## near-interface Si dangling bond with three Si back-bonds at SiO2/Si(001) in model 3, 0.8 Å into the Si from interface 2, total charge 0, reaction: Si• + H2O → Si-OH + H
LC-ωPBE + transition-state theory with a kT/h prefactor results
remark: one path at one site in one model; the bonds that change differ from those named; the released atom ends up bonded, not free; the products have a lower arrangement; not checked against measurements
log10 kr (s⁻¹, ZPE-corrected, T = 125 °C): 1.8
log10 kr (s⁻¹, ZPE-corrected, T = 400 °C): 6.5